the reaction CoCl2* + H* → CoCl* + HCl* on Si-terminated CoSi2(111) precovered with 10.8 H per nm², 1.12 nm² cell / rev-vdW-DF2 (remark: this method missed its lab check on clean surfaces' barriers; the layer rearranges into a higher form than its reference, and a lower one may exist; the clean surface's value is doubtful; the barrier may be too low, as DFT didn't follow the whole path) / ΔΔE_TS (covered − clean, each vs. gas phase): 0.47 eV
gas-phase dissociative ionization e⁻ + IrCp(vtms) → IrCp⁺ + SiMe3(vinyl) + 2 e⁻, vtms: vinyltrimethylsilane / r²SCAN-D4//ωB97X-D3(BJ) (remark: not checked against measurements) / thermochemical threshold at 0 K: 10.06 eV
Cd-doped InAlP2 (P-4m2, 6.25% of In sites substituted, 6.8×10²⁰ cm⁻³), ordered alloy, periodic array of neutral dopants, at the undoped r2SCAN lattice, no spin-orbit coupling / HSE06 on r²SCAN geometries (remark: this method missed its lab check) / hole optical effective mass: 0.636 m0 / unscreened free-carrier plasma energy: 1.21 eV
gas-phase conversion of Nb(CH3)3Cl2 to Nb(CH3O)(CH3)2Cl2 via protonolysis by CH3OH with release of CH4 / CCSD(T)//ωB97X-D3(BJ) (remark: the same calculation in ωB97M-V missed its lab check on activation energies; its basis overbinds saddles with such heavy atoms, so the barrier is probably too low) / enthalpic barrier at 298 K from infinitely separated reactants along the singlet reaction path: 23.0 kJ mol⁻¹
SiF3-OSi(OH)3 + F⁻ in water, first intermediate of Si-O bond cleavage (cluster model of SiO2), 2 further explicit waters, etchant at 1 mol/L, associative path; at this point: adduct / B3LYP-D4/C-PCM / d(Si–O) for the bond to the leaving group: 1.634 angstrom
pristine fcc Cu, pulled normal to (553) at 0 K with the lateral lattice held and no shear, in its smallest cell, which allows no slip / r2SCAN (remark: not checked against measurements) / ideal tensile strength (maximum normal stress): 23.6 GPa
In-Ga-Zn oxide (amorphous, 2:1:2 metal atomic ratio), O atom (bonded to 4 In at 2.16 to 2.21 Å), defect-free, quenched sample 6 / HSE06 on r²SCAN geometries (remark: such values missed their lab check; a learned potential made the glass) / ¹⁷O quadrupole coupling constant (C_Q): 2.15 MHz
niobium disilicide (P6_222), germanium substituting for silicon (Ge_{Si}) / optB86b-vdW on r²SCAN geometries (remark: not checked against measurements) / heat of solution of germanium (references: bulk Ge and bulk Si): 0.35 eV
W (Im-3m), solute Ru on the (110) surface, unreconstructed, with the step along [1-11], on the vicinal (5 4 -1) surface with terraces 11.6 Å wide, one Ru per 8.2 Å of step, with Ru in place of a top-layer W atom in the terrace's middle / PBEsol / perpendicular distance d_⊥ above the bulk-terminated terrace: -0.18 angstrom / nearest Ru–W separation: 2.60 angstrom
dehydrated amorphous SiO2 with strained, exposed Si sites and 1.4 free OH/nm², Mg atom (bonded to 6 C, and to O of the surface) of intact adsorbed MgCp2, coverage 0.69 per nm² / r²SCAN ΔSCF on r²SCAN+rVV10 geometries (remark: its lab check passed, but had no case like this; one small patch, and a learned potential made the glass; the surface is metastable, as it has a lower form; partly dissociated, with a bond stretched by over 18%; its calibration, in a metal, may not carry over; at best metastable, as a reacted form is lower) / binding energy E_b of the magnesium 2p3/2 level with respect to the vacuum level of the surface without adsorbates (calibrated to one measured line): 57.28 eV
β-ZrF4(100) with one added ZrF4 unit, ligand transfer F* + SOCl2 → Cl* + SOFCl, which hands Cl to the added Zr atom (originally bonded to 6 F), 1.54 nm² cell / transition-state theory on r²SCAN+rVV10 (remark: this method missed its lab check on barriers; a higher saddle may lie on the way; the barrier may be largely the molecule's release from another site) / log10 of the reaction rate per free site (s⁻¹) from the gas at 1 Torr and 150 °C: -3.7 / log10 of the reaction rate per free site (s⁻¹) from the gas at 1 Torr and 250 °C: -2.9 / log10 of the reaction rate per free site (s⁻¹) from the gas at 1 Torr and 350 °C: -2.3 / base-10 logarithm of the forward rate constant in s⁻¹ at 150 °C, with the adsorbed state as the initial state: -1.9 / base-10 logarithm of the forward rate constant in s⁻¹ at 250 °C, with the adsorbed state as the initial state: 1.0 / base-10 logarithm of the forward rate constant in s⁻¹ at 350 °C, with the adsorbed state as the initial state: 2.9
bare anatase TiO2(101), ordered monolayer of the thiol C7H8S (R-SH → RS* + H*, R = benzyl, H* on a surface anion), 3.45 molecules per nm², 2 per cell / rev-vdW-DF2 (remark: protons moved, so the layer isn't quite the equation's product) / avg. no. of bonds to substrate: 1 per molecule / bond length ⟨r(S_mol–Ti_surf)⟩: 2.77 angstrom